We ran r2SCAN meta-GGA on CoPt$_2$ [P6$_3$/mmc] and found that its maximum local magnetic moment is 2.27 μ_B, its saturation magnetization is 0.00 T, its absolute value of the spin polarization at E$_F$ is 0.00 % and its energy of the lowest non-ferromagnetic order relative to the ferromagnetic state is -19.8 meV per magnetic atom.
When AgCuMgSiTe$_4$ [Pc] is calculated with r²SCAN+rVV10, the total magnetic moment per atom is 0.0 Bohr magnetons per atom.
We ran r²SCAN+rVV10 on ScAl$_3$Te$_6$ [P$\bar{3}$1c] and found that its atomic volume is 39 Å^3/atom.
When a (01$\bar{1}$2) slab of ScTi$_2$Tc$_4$ [R$\bar{3}$m] is calculated with r2SCAN meta-GGA, the surface energy σ is 2.7 J/m2.
When RaBON [R3c] is calculated with r²SCAN+D4, the shear modulus is 21 GPa and the Young's modulus E is 55 GPa.
When SrZn$_6$Pd$_7$F$_{42}$ [R$\bar{3}$] is calculated with r²SCAN0, the theoretical density is 4.84 g/cc.
When ZnF2·H2O [Cmcm] is calculated with r2SCAN meta-GGA, the theoretical density is 3.82 g/cc, the formation energy ΔE$_{cp}$ relative to the most competing phases is 34 meV atom⁻¹ and the cohesive energy E$_c$ is 3.58 eV per atom.
We ran r2SCAN meta-GGA on Tl$_2$Co$_5$O$_{10}$ [P$\bar{1}$] and found that its bulk modulus B$_0$ is 77 GPa.
When orthorhombic Cr2Mo3O12 [Pbcn] is calculated with r2SCAN meta-GGA, the shear modulus is 35 GPa and the Young's modulus E is 83 GPa.
We ran r2SCAN meta-GGA on Ba$_4$PbO$_6$ [R$\bar{3}$c] and found that its atomic volume is 19 Å^3/atom.
When a (110) slab of Rb$_8$Ce$_2$GdTaS$_{12}$ [C2] is calculated with r²SCAN+rVV10, the surface energy σ is 0.5 J/m2.
We ran PET-MAD, on structures that it relaxed and DFT didn't on a (211) slab of Ba$_2$La$_2$Bi$_3$ [I2$_1$3] (remark: on the second side of (211), next to Ba and La) and found that its MLIP activation barrier E$_a$ for dissociation of adsorbed N$_2$ at MLIP-optimized geometries is 1.37 eV and its MLIP energy of adjacent coadsorbed N$_2$ fragments (MLIP-relaxed structures) is -2.01 eV.
When Zn$_3$Sn$_2$O$_7$ [Cmc2$_1$] is calculated with derived from HSE06, and from the study of doping limits (r²SCAN, against HSE06's band edges), the width of the Fermi-level window between the doping limits is 1.90 eV.
When Fe$_2$Al$_3$ [I4/mmm] (spin-restricted) is calculated with r2SCAN meta-GGA, the theoretical density is 5.29 g/cc, the cohesive energy E$_c$ is 4.20 eV per atom and the DOS(E$_F$) is 0.69 per eV per atom.
When the (0001) RbK2Pt8 surface [P63/mmc, No. 194] is calculated with r2SCAN meta-GGA, the E$_{vac}$ − E$_F$ is 2.6 eV.
When CaCuMnO$_4$ [Pmc2$_1$] is calculated with r²SCAN+U, the atomic volume is 10 Å^3/atom.
When Tl$_2$Pb$_2$Te$_3$ [R$\bar{3}$m] is calculated with r²SCAN+rVV10, the computed smallest valence-to-conduction band separation at the same k-point is 0.83 eV.
When Sr$_4$Bi$_2$O [I4/mmm] is calculated with HSE06 hybrid DFT, the computed smallest valence-to-conduction band separation at the same k-point is 1.60 eV and the computed band gap with SOC is 0.87 eV.
We ran r2SCAN meta-GGA on MgAs2 [I4122] and found that its shear modulus is 20 GPa and its Young's modulus E is 53 GPa.
We ran GGA-PBEsol on WMo [Cmme] and found that its shear modulus is 142 GPa and its Young's modulus E is 369 GPa.
We ran r²SCAN+rVV10 on ordered Na$_{0.8}$Li$_{0.2}$F [I4/m] and found that its shear modulus is 39 GPa and its Young's modulus E is 96 GPa.
When Mg$_2$InSbTe$_2$ [Cmc2$_1$] is calculated with HSE06 hybrid DFT, the computed E$_g$ is 1.6 eV.
When K$_6$Mo$_2$O$_9$ [Fm$\bar{3}$m] is calculated with HSE06 hybrid DFT, the computed E$_g$ is 3.1 eV.
We ran r2SCAN meta-GGA on Ni$_{16}$Ge$_{14}$BAs [Pm] and found that its bulk modulus B$_0$ is 146 GPa.
When Mg$_8$Nb$_7$O$_{24}$(PO$_4$) [P1] is calculated with r²SCANh, the total magnetic moment per atom is 0.0 Bohr magnetons per atom.
We ran r²SCAN+U on Sr2AlV2O9 [P21/m] and found that its total magnetic moment per atom is 0.0 Bohr magnetons per atom.
We ran r2SCAN meta-GGA on Th$_2$Hf$_3$ [Pbcm] and found that its atomic volume is 27 Å^3/atom.
We ran RPBE on a (011) slab of molybdenum mononitride (MoN) [Pnma] (slab: large) and found that its CO adsorption energy using the revised PBE functional of Hammer, Hansen and Nørskov is -0.94 eV.
When Mn$_4$Fe$_{10}$Si$_4$Bi$_5$ [Cmmm] is calculated with r2SCAN meta-GGA, the shear modulus is 34 GPa and the Young's modulus E is 88 GPa.
We ran r²SCAN+rVV10 on NaSn$_6$Ge$_{24}$WTe$_{32}$ [R3m] and found that its ΔH$_f$ is -0.1 eV per atom.
We ran r2SCAN meta-GGA on a neutral N vacancy in ZnGa26N27 [F-43m] (N-rich) and found that its formation enthalpy is 1.0 eV.
We ran r²SCAN+rVV10 on AgP$_3$O$_8$ [P$\bar{1}$] and found that its self-trapping energy of the hole polaron is 1.05 eV and its single-particle level of the hole polaron measured from the VBM is 2.18 eV.